Calculations on an O atom (bonded to 3 In and 1 Zn at 2.04 to 2.16 Å) in low-density a-InGaZnO4 model with ρ = 5.24 g·cm⁻³ (quenched sample no. 4, free of defects) with r2SCAN (remark: such values missed their lab check; a learned potential made the glass) yield a C_Q(¹⁷O) of -0.83 MHz and an EFG asymmetry parameter η of 0.05.